Computed values

AuCuAl<sub>2</sub>Se<sub>4</sub> (space group I-4) (+3.38% shear strain between [100] and [001]) was studied in HSE, where its lowest optical phonon at the zone centre (negative if imaginary) equals 23.31 cm⁻¹.